Calculated properties

gas-phase reaction LaCl2(SMe) → LaCl2 + SMe
functional: a collision-limit estimate on ωB97M(2)//PBE0-D3(BJ)
remark: not checked against measurements
maximum possible log10 k∞ at 200 °C, k∞ in s⁻¹: -22.2
maximum possible log10 k∞ at 300 °C, k∞ in s⁻¹: -15.1
maximum possible log10 k∞ at 400 °C, k∞ in s⁻¹: -10.2